First-principles data

CaIn4BiSb in Cm
functional: DFT-PBEsol
mean nearest-neighbour (NN) distance of bismuth for a coordination number of 12: 3.393 Å
mean nearest-neighbour (NN) distance of antimony for a coordination number of 12: 3.375 Å